compound & symmetry & system & theory & ionization energy [eV] \\
\hline
Ga₂AlB₂As₅ (010) surface & Cm & 7.4 Å thick film & DFT (PBEsol) & 5.2 \\